formula; case; method; remark; energy change of reaction from isolated reactants to adsorbed products [eV]
bare C54-TiSi2(001); "reaction Hf(NMe2)4 → Hf(NMe2)3* + NMe2* (Hf(NMe2)4 = tetrakis(dimethylamido)hafnium) at a full inhibitor layer of pyridine (bound by pyridine → C5H4N* + H*; 3.8 per nm²), less one molecule per cell,, 1.57 nm² cell"; rev-vdW-DF2//r²SCAN+rVV10; "not checked against measurements; the inhibitors move aside, over an unknown barrier; the slab has a lower form"; 0.90